BiSnAu (#216), (110)-oriented surface, thickness t = 9.7 Å
functional: HSE06 hybrid DFT
remark: doubtful
DOS near E$_F$ (about ±0.2 eV): 0.374 states/eV per atom

La2CoAg (P21/m)
functional: r2SCAN meta-GGA
DOS near E$_F$ (about ±0.2 eV): 0.685 states/eV per atom

Ta5Nb2 (I4/mmm), (001) surface, 11.5 Å film
functional: r2SCAN meta-GGA
DOS near E$_F$ (about ±0.2 eV): 1.043 states/eV per atom

RuWTaTi (#99), (110)-oriented surface, thickness t = 8.9 Å
functional: mTASK
DOS near E$_F$ (about ±0.2 eV): 0.692 states/eV per atom

PdPt$_2$B (#63)
functional: DFT (PBEsol)
DOS near E$_F$ (about ±0.2 eV): 0.482 states/eV per atom
modulus of rigidity (Hill average): 57.04 GPa
Young's modulus (Voigt–Reuss–Hill average): 158.8 GPa
isotropic Poisson ratio (VRH): 0.392
longitudinal sound speed in the polycrystalline material: 4.470 km s⁻¹
polycrystalline shear wave velocity: 1.886 km s⁻¹

WNb$_2$HfN$_4$ (#187)
functional: r²SCAN+SOC
DOS near E$_F$ (about ±0.2 eV): 0.386 states/eV per atom

SnInAg (#160)
functional: r2SCAN meta-GGA
DOS near E$_F$ (about ±0.2 eV): 0.407 states/eV per atom
average Fermi velocity: 10.19 10⁵ m/s

MoV$_2$B$_4$ (#71), (100)-oriented surface, thickness t = 7.5 Å
functional: DFT (PBEsol)
DOS near E$_F$ (about ±0.2 eV): 0.490 states/eV per atom